{"compound": "Cd4Te3S", "space_group": "Pmm2", "method": "r²SCAN", "refractive index n_a (E ∥ a)": 2.676, "n_b": 2.681, "n (E ∥ c)": 2.662}
{"compound": "Er3CuSiS7", "space_group": "P6_3, hexagonal", "method": "r²SCAN", "refractive index for light polarized perpendicular to the c axis": 2.643, "n (E ∥ c)": 2.590}
{"compound": "Ba2ZnSe2F2", "space_group": "P-4m2", "method": "r²SCAN", "refractive index for light polarized perpendicular to the c axis": 2.210, "n (E ∥ c)": 1.985}
{"compound": "Ag4TiS4", "space_group": "I-42m, tetragonal", "method": "r²SCAN", "refractive index for light polarized perpendicular to the c axis": 2.696, "n (E ∥ c)": 2.588}
{"compound": "BaNb2F12", "space_group": "P1", "method": "r²SCAN", "RI for light linearly polarised in the direction θ = 72° (from z), φ = −121° (from x)": 1.470, "RI for light linearly polarised in the direction θ = 87° (from z), φ = −30° (from x)": 1.481, "RI for light linearly polarised in the direction θ = 18° (from z), φ = 69° (from x)": 1.495}
{"compound": "GeO", "space_group": "Pmn2_1, orthorhombic", "observed": "GeO (amorphous): refractive index 1.78", "method": "r²SCAN", "refractive index n_a (E ∥ a)": 2.581, "n_b": 2.320, "n (E ∥ c)": 2.560}
{"compound": "BaAg2SnSe3S", "space_group": "P1, triclinic", "method": "r²SCAN", "RI for light linearly polarised in the direction θ = 89° (from z), φ = −128° (from x)": 2.471, "RI for light linearly polarised in the direction θ = 49° (from z), φ = −37° (from x)": 2.649, "RI for light linearly polarised in the direction θ = 41° (from z), φ = 141° (from x)": 2.757}
{"compound": "AgBi(SeO4)2", "space_group": "I-4, tetragonal", "method": "r²SCAN", "refractive index for light polarized perpendicular to the c axis": 2.157, "n (E ∥ c)": 2.121}
{"compound": "GaOF", "space_group": "P4_12_12, tetragonal", "method": "r²SCAN", "refractive index for light polarized perpendicular to the c axis": 1.685, "n (E ∥ c)": 1.752}
{"compound": "Cu2CrS4", "space_group": "I-42m, tetragonal", "method": "r²SCAN and r²SCAN+rVV10", "refractive index for light polarized perpendicular to the c axis": 3.164, "n (E ∥ c)": 2.629}
{"compound": "Ba3MgTaNbO9", "space_group": "P3m1, trigonal", "method": "r²SCAN", "refractive index for light polarized perpendicular to the c axis": 2.099, "n (E ∥ c)": 2.071}
{"compound": "InSbSe", "space_group": "Cm, monoclinic", "method": "r²SCAN and r²SCAN+rVV10", "RI for light linearly polarised in the direction θ = 14° (from z), φ = 180° (from x)": 3.183, "n_b": 3.511, "RI for light linearly polarised in the direction θ = 76° (from z), φ = 0° (from x)": 3.692}